Compound; Space group; Case; Theory; Result
VGaO4(001) surface; C2/m, #12; 6.2-Å-thick slab; r2SCAN+D3(BJ)-ATM; electron affinity 4.6 eV
IrPtGe; F-43m; neutral Pt interstitial, 24-atom cell; HSE06; density of states within about 0.4 eV of the Fermi level 0.274 states/eV per atom
Al4ZnAg3Ba2; P-4m2, #115; neutral Ag antisite on the Al site (Ag_{Al}) (site 1 of 3), supercell of 40 atoms; HSE06; density of states within about 0.4 eV of the Fermi level 0.510 states/eV per atom
CoPdNi3; Imm2; -; BEEF-vdW; calculated band gap 0.0 eV